First-principles data

* tetragonal Mn$_{4}$Co$_{3}$Ni intermetallic (I4/mmm): DFT-PBEsol ΔE$_{f}$ 0.04 eV/atom
* monoclinic Ag2 Ca2 La1 Te6 Y1 (C2/m): DFT-PBEsol ΔE$_{f}$ -1.17 eV/atom
* Mo3S2Se3Te (Cm), sheet, 1 layer: rVV10 ΔE$_{f}$ -0.54 eV/atom
* orthorhombic ordered Hf$_{0.5}$Zr$_{0.5}$MoSi (Pmn2$_{1}$): DFT-PBEsol ΔE$_{f}$ -0.76 eV/atom
* monoclinic Pb4 S4 Se1 Sn1 (Cm): DFT-HSE06 ΔE$_{f}$ -0.53 eV/atom
* MoPt2Ge3 (Pmc21): DFT-r2SCAN ΔE$_{f}$ -0.38 eV/atom
* Hf2MoPd (P4/mmm): DFT-HSE06 (remark: doubtful: it includes the strain energy of another functional's geometry) ΔE$_{f}$ -0.49 eV/atom
* tetragonal RuRh$_{2}$ intermetallic (I4/mmm): MS-PBEl (remark: doubtful: it includes the strain energy of another functional's geometry) ΔE$_{f}$ 0.00 eV/atom
* Mg2GeSe4 (I-42m): DFT-HSE06 ΔE$_{f}$ -0.93 eV/atom
* orthorhombic strontium oxide SrO$_{2}$ (Immm): r2SCAN+rVV10 ΔE$_{f}$ -2.14 eV/atom; vs experiment: SrO2 (tetragonal, I4/mmm): formation enthalpy -637 kJ/mol
* orthorhombic Cu2 Ge1 S1 Se2 (Imm2): BLYP (remark: doubtful: it includes the strain energy of another functional's geometry) ΔE$_{f}$ -0.22 eV/atom
* orthorhombic LaYIrGa intermetallic (Amm2): DFT-PBEsol ΔE$_{f}$ -0.65 eV/atom
* Cs2NaAs (P63/mmc): WC (remark: doubtful: it includes the strain energy of another functional's geometry) ΔE$_{f}$ -0.35 eV/atom
* monoclinic Al5 As4 Ga1 Sb2 (P2): TM (remark: doubtful: it includes the strain energy of another functional's geometry) ΔE$_{f}$ -0.25 eV/atom
* monoclinic Br1 Cl3 Ta1 (C2/m): DFT (LDA) (remark: doubtful: it relaxed to a cell whose proportions differ from the given one's by over 8%) ΔE$_{f}$ -1.73 eV/atom
* monoclinic cesium zinc bromide CsZnBr$_{3}$ (C2/m): PET-MAD-S 1.6 (machine-learned potential) ΔE$_{f}$ -1.62 eV/atom
* trigonal At1 O6 Rh1 Sr1 (P312): SCAN+rVV10 ΔE$_{f}$ -1.41 eV/atom
* tetragonal tin cadmium selenide SnCd$_{3}$Se$_{4}$ (I-42m): PET-MAD-S 1.6 (machine-learned potential) ΔE$_{f}$ -0.57 eV/atom
* monoclinic hafnium titanium chromium nitride Hf$_{2}$Ti$_{2}$CrN$_{4}$ (Cm): DFT-r2SCAN (remark: doubtful) ΔE$_{f}$ -1.54 eV/atom
* tantalum sulfide Ta$_{2}$S, freestanding sheet: PET-OMat-S+D3(BJ) (machine-learned potential) ΔE$_{f}$ -0.54 eV/atom
* RbAuCdS2 (Pcca): r2SCAN+D4+SOC (remark: doubtful: it includes the strain energy of another functional's geometry) ΔE$_{f}$ -0.87 eV/atom
* monoclinic Ag1 Cu3 Ge2 Se8 Zn2 (C2): DFT-PBEsol ΔE$_{f}$ -0.31 eV/atom
* Sc3ZrO (Cm): DFT-PBEsol ΔE$_{f}$ -1.22 eV/atom
* orthorhombic ordered SrAg$_{2}$Te$_{0.5}$S$_{1.5}$ (Amm2): DFT-PBEsol (remark: doubtful: it relaxed to a cell whose proportions differ from the given one's by over 8%) ΔE$_{f}$ -0.77 eV/atom
* orthorhombic CaAu$_{2}$Zn$_{5}$ intermetallic (Immm): r2SCAN+SOC (remark: doubtful: it includes the strain energy of another functional's geometry) ΔE$_{f}$ -0.35 eV/atom
* monoclinic zinc antimonide ZnSb$_{2}$ (P2$_{1}$/c): rev-vdW-DF2 (remark: doubtful: it includes the strain energy of another functional's geometry) ΔE$_{f}$ 0.02 eV/atom
* Cd3Hg2Se2S3 (Imm2): PET-MAD-S 1.6 (machine-learned potential) ΔE$_{f}$ -0.57 eV/atom
* In4HfSn2O12 (P1): MACE-MPA-0 (machine-learned potential) ΔE$_{f}$ -2.04 eV/atom
* CoRuCu16 (C2/m): DFT-HSE06 (remark: doubtful) ΔE$_{f}$ 0.07 eV/atom
* orthorhombic IrFe$_{3}$Ru$_{5}$ intermetallic (Imm2): PET-OMat-S (machine-learned potential) ΔE$_{f}$ 0.08 eV/atom
* cubic ZrIr$_{2}$Zn intermetallic (Fm-3m): DFT-r2SCAN ΔE$_{f}$ -0.73 eV/atom
* LiNbO3-type ZnGeO$_{3}$: DFT (LDA) (remark: doubtful: it includes the strain energy of another functional's geometry) ΔE$_{f}$ -1.96 eV/atom